* anatase hafnium dioxide: DFT-PBEsol total energy relative to the CaF₂-type structure -30.24 meV/atom